Simulation summary

HSE06 gives Cr on the Mg site in periclase (magnesium oxide) (charge 0, spin 2, about D4h symmetry, nucleus: Cr with 6 O at 2.07 to 2.20 Å, part of the defect and with the most spin) (remark: transition-metal guests' couplings missed their lab check; the orbital term is left out, and may be large) an isotropic ⁵³Cr hyperfine coupling constant of 32.8 MHz and an axial part (A∥ − A_iso)/2 of the ⁵³Cr hyperfine tensor of 6.95 MHz.
HSE06 predicts that Cr on the Al site in wurtzite aluminum nitride (charge +2, spin 1/2, about Cs symmetry, nucleus: Cr with 4 N at 1.79 to 1.81 Å, part of the defect and with the most spin) (remark: transition-metal guests' couplings missed their lab check; the orbital term is left out, and may be large) has an isotropic ⁵³Cr hyperfine coupling constant of 18.6 MHz and an axial part (A∥ − A_iso)/2 of the ⁵³Cr hyperfine tensor of 25.0 MHz.
HSE06 gives Cr on the Zn site in zincite (zinc oxide) (charge +1, spin 3/2, about Cs symmetry, nucleus: Cr with 4 O at 1.88 to 1.92 Å, part of the defect and with the most spin) (remark: transition-metal guests' couplings missed their lab check; the orbital term is left out, and may be large) an isotropic ⁵³Cr hyperfine coupling constant of 27.4 MHz and an axial part (A∥ − A_iso)/2 of the ⁵³Cr hyperfine tensor of 4.41 MHz.